TiNbVB₆ [#187]
functional: r2SCAN
bulk modulus: 264 GPa

Ti₂NbC₂N [#194]
functional: PBEsol
bulk modulus: 294 GPa

Ni₁₇O₂₄ [#10]
functional: r²SCAN+U
bulk modulus: 124 GPa

Zr2Cl3 [P-3m1]
functional: r²SCAN+rVV10
bulk modulus: 42 GPa

MgInAlS₄ [#82]
functional: r2SCAN
bulk modulus: 38 GPa

ScGeTaN₄ [#76]
functional: r2SCAN
bulk modulus: 222 GPa

ZrMoO₂F₆ [#38]
functional: r²SCAN+U+rVV10
bulk modulus: 46 GPa

PbNb₄O₆ [#123]
functional: r2SCAN
bulk modulus: 204 GPa

Be₄AsTe₃ [#121]
functional: r²SCAN+rVV10
bulk modulus: 64 GPa

Ti9Ge4Si3 [I-42m]
functional: PBEsol
bulk modulus: 146 GPa

NaIO₃ (sodium iodate) [#161]
functional: r2SCAN
bulk modulus: 37 GPa

HgNiO₃ [#148]
functional: r²SCAN+U
bulk modulus: 159 GPa

Ta₅W₄B₂ [#59]
functional: r2SCAN
bulk modulus: 276 GPa

BiCuSe2 [Fd-3m]
functional: r²SCAN+rVV10
bulk modulus: 74 GPa

HgTaO₃ [#116]
functional: r2SCAN
bulk modulus: 132 GPa

Ca3Mg6SnGeSi3 [P63]
functional: r2SCAN
bulk modulus: 54 GPa